First-principles data

Within r2SCAN+rVV10, a Fe adatom on bare GaN(10-10) (remark: a lower site may have been missed; the adatom is metastable, as it's lower once it enters or rearranges the surface) is found to have a d(ad–N), shortest, most stable site of 1.93 Å, a had at the global-minimum site (zero at the clean surface's outermost atom) of 1.56 Å, a net Bader charge at the lowest-energy adsorption site of 0.46 e and an adatom local spin magnetic moment, magnitude, by Hirshfeld analysis at the energetically most favourable site of 3.76 μ_B.